first intermediate in the aqueous cleavage of the Si-N bond of Si(NH2)3-NHBH2 (a cluster model of SiBN) by water, 3 further explicit waters, in pure water, associative path; at this point: adduct by B3LYP-D4/C-PCM => Si-N distance (bond to the leaving group) 1.832 Å, Si-O distance (new bond) 1.689 Å, angle between the new bond and the bond to the leaving group 95 degrees
first transition state in the aqueous cleavage of the Si-N bond of Si(NHSiH3)2(OH)-NHSiH3 (a cluster model of silicon nitride) by water (helped by H2PO4⁻), 3 further explicit waters, etchant at 1 mol/L, associative path; at this point: Si-O forms by B3LYP-D4/C-PCM => Si-N distance (bond to the leaving group) 1.825 Å, magnitude of the imaginary frequency 84 cm-1, Si-O distance (forming bond) 2.462 Å, angle between the forming bond and the bond to the leaving group 79 degrees
second transition state in the aqueous cleavage of the Si-N bond of Si(OH)3-NH2 (a cluster model of silicon nitride) by HF with HCl, 3 further explicit waters, etchant at 1 mol/L, its parts already together, associative path; at this point: Si-N breaks by B3LYP-D4/C-PCM => Si-N distance (bond to the leaving group) 2.933 Å, magnitude of the imaginary frequency 80 cm-1
the first transition state in the aqueous cleavage of the Si-N bond of Si(NH2)3-NHSiF3 (a cluster model of silicon nitride) by HF2⁻, 3 further explicit waters, etchant at 1 mol/L, associative path; at this point: Si-F forms by B3LYP-D4/C-PCM => Si-N distance (bond to the leaving group) 1.729 Å, magnitude of the imaginary frequency 134 cm-1, Si-F distance (forming bond) 2.451 Å, angle between the forming bond and the bond to the leaving group 77 degrees
third intermediate in the aqueous cleavage of the Si-N bond of Si(NH2)2F-NHSiH3 (a cluster model of silicon nitride) by water (helped by acetic acid), 3 further explicit waters, etchant at 1 mol/L, associative path; at this point: adduct by B3LYP-D4/C-PCM => Si-N distance (bond to the leaving group) 1.943 Å, Si-O distance (new bond) 1.639 Å, angle between the new bond and the bond to the leaving group 94 degrees
the first intermediate in the aqueous cleavage of the Si-N bond of Si(NH2)(OH)2-N(SiH3)2 (a cluster model of silicon nitride) by water, 3 further explicit waters, in pure water, associative path; at this point: adduct by B3LYP-D4/C-PCM => Si-N distance (bond to the leaving group) 1.766 Å
second transition state in the aqueous cleavage of the Si-N bond of Si(NH2)2-NH in the ring Si(NH2)2NH(SiH2NH)2 (a cluster model of silicon nitride) by HF with H3O⁺, 3 further explicit waters, etchant at 1 mol/L, its parts already together, associative path; at this point: Si-O forms by B3LYP-D4/C-PCM => Si-N distance (bond to the leaving group) 1.723 Å, magnitude of the imaginary frequency 52 cm-1, Si-O distance (forming bond) 2.867 Å, angle between the forming bond and the bond to the leaving group 174 degrees
second intermediate in the aqueous cleavage of the Si-N bond of Si(OSi(OH)3)(OH)2-NHSiH3 (a cluster model of nitride with silica on it) by acid hydrolysis with H3O⁺, 3 further explicit waters, etchant at 1 mol/L, associative path; at this point: adduct by B3LYP-D4/C-PCM => Si-N distance (bond to the leaving group) 2.008 Å
second intermediate of Si-N bond breaking in the aqueous etching of SiCN by H3PO4 (modeled with the Si(NH2)3-N(CH3)SiH3 cluster), 3 further explicit waters, etchant at 1 mol/L, associative path; at this point: adduct by B3LYP-D4/C-PCM => Si-N distance (bond to the leaving group) 1.973 Å, Si-O distance (new bond) 1.643 Å, angle between the new bond and the bond to the leaving group 85 degrees
intermediate in the aqueous cleavage of the Si-N bond of Si(NH2)2(OH)-NHSiH3 (a cluster model of silicon nitride) by OH⁻, no further explicit waters, etchant at 1 mol/L, associative path; at this point: adduct by B3LYP-D4/C-PCM => Si-N distance (bond to the leaving group) 1.772 Å
first intermediate formed when water, aided by HF, cleaves the Si-N bond of the silicon nitride model cluster SiF3-NHSiH3 in aqueous solution, 3 further explicit waters, etchant at 1 mol/L, associative path; at this point: adduct by B3LYP-D4/C-PCM => Si-N distance (bond to the leaving group) 1.728 Å, Si-O distance (new bond) 1.747 Å, angle between the new bond and the bond to the leaving group 120 degrees
first transition state in the aqueous cleavage of the Si-N bond of Si(NH2)3-NHCH3 (a cluster model of SiCN) by acid hydrolysis with H3O⁺, 3 further explicit waters, etchant at 1 mol/L, associative path; at this point: Si-O forms by B3LYP-D4/C-PCM => Si-N distance (bond to the leaving group) 1.915 Å, magnitude of the imaginary frequency 113 cm-1, Si-O distance (forming bond) 2.364 Å, angle between the forming bond and the bond to the leaving group 171 degrees
the first transition state in the aqueous cleavage of the Si-N bond of Si(NHSiH3)2F-NHSiH3 (a cluster model of silicon nitride) by OH⁻, 3 further explicit waters, etchant at 1 mol/L, associative path; at this point: Si-O forms and H transfer by B3LYP-D4/C-PCM => Si-N distance (bond to the leaving group) 1.714 Å, magnitude of the imaginary frequency 111 cm-1, Si-O distance (forming bond) 2.333 Å, angle between the forming bond and the bond to the leaving group 85 degrees
fourth transition state in the aqueous cleavage of the Si-N bond of Si(OSiH3)2(NH2)-NHSiH3 (a cluster model of silicon oxynitride) by HF, 3 further explicit waters, etchant at 1 mol/L, associative path; at this point: Si-N breaks by B3LYP-D4/C-PCM => Si-N distance (bond to the leaving group) 2.707 Å, magnitude of the imaginary frequency 81 cm-1
reactant complex of the gas-phase reaction Si(CH3)2(N(CH3)2)2 + SiF(OH)(OSiH3)2 → Si(CH3)2(N(CH3)2)(OSiF(OSiH3)2) + HN(CH3)2, singlet; second reactant: a molecular model of a silanol beside a fluoride; surface modeled: silica by ωB97X-D3(BJ) => Si-N distance (bond that the reaction breaks) 1.77 Å, Si-N Mayer bond order (bond that the reaction breaks) 0.91, H-O distance (bond that the reaction breaks) 1.01 Å, H-O Mayer bond order (bond that the reaction breaks) 0.82, Si-O distance (bond that the reaction forms) 3.53 Å, Si-O Mayer bond order (bond that the reaction forms) 0.04
third intermediate in the aqueous cleavage of the Si-N bond of Si(NH2)2(OH)-NHSiH3 (a cluster model of silicon nitride) by HF2⁻ with NH4⁺, 3 further explicit waters, etchant at 1 mol/L, its parts already together, associative path; at this point: adduct by B3LYP-D4/C-PCM => Si-N distance (bond to the leaving group) 1.818 Å